Au9 Ba3 Sn2 (C2/m), V<sub>Ba</sub><sup>0</sup> (18-fold site), 28-atom cell, from the pure elements by MACE-MPA-0 (machine-learned potential) -> defect formation energy 3.15 eV